Within r2SCAN, sodium magnesium fluoride (space group P4/mbm) is found to have a ρ_calc of 3.06 g/cm3, a formation energy ΔEcp relative to the most competing phases of 20 meV per atom and a cohesive energy per atom of 4.58 eV per atom. When NaMgF3 (neighborite, Pnma) is measured, the density is 3.058 g/cm³ (X-ray density).

C15 PrOs₂ was studied in r2SCAN, where its ρ_calc equals 15.21 g/cm3, its formation energy ΔEcp relative to the most competing phases equals 38 meV per atom and its DOS(EF) equals 1.11 per eV per atom.

Lu₃MnPd₄ (space group Im3̄m) was studied in r2SCAN, where its ρ_calc equals 11.15 g/cm3, its cohesive energy per atom equals 4.88 eV per atom and its DOS(EF) equals 0.426 per eV per atom.

Within r2SCAN, C11b Hf₂Cu is found to have a ρel-ph (T = 300 K, lowest-resistivity direction) of 27.77 μΩ·cm, an electrical resistivity anisotropy ratio (max/min) of 1.40, a Ziman resistivity ρe-ph at T = 77 K (r²SCAN) of 5.98 μΩ·cm, a temperature coefficient of resistivity (TCR) due to electron-phonon scattering at 300 K, calculated with r2SCAN of 0.35 % per K, a Drude momentum relaxation time at T = 300 K calculated with r²SCAN of 12.7 fs and an intraband plasma energy at the r2SCAN level of 3.54 eV.

Within a switching path (energies and Berry phases in r2SCAN+rVV10), KNa2Nb3O9 (space group P3c1) is found to have an intrinsic coercive electric field Ec of 3.1 MV/cm.

Tl₂CdHfSe₄ (space group C2/c) was studied in r2SCAN+rVV10, where its formation enthalpy equals -0.93 eV per atom.

TiSi (space group P-6m2) was studied in r2SCAN, where its ρ_calc equals 3.50 g/cm3, its cohesive energy per atom equals 4.96 eV per atom and its DOS(EF) equals 0.312 per eV per atom. Experiment gives TiSi (orthorhombic, Pnma) a density of 4.34 g/cm³ (printed as specific gravity).

Within HSE06, cubic cesium tin iodide (space group Pm3̄m) is found to have a calculated Eg (direct) of 0.66 eV.